crystal & symmetry & case & theory & substitution energy [eV] \\
\hline
BaAuGe & P213 & Sb substituting for Ge, 1 in 8 & r2SCAN & -0.45 \\